First-principles data

We ran EAM (force field) on a (11-20) slab of CuPt2Co4 in R-3m (slab thickness = 3.9 Å) and found that its γ_surf is 2.49 J/m2.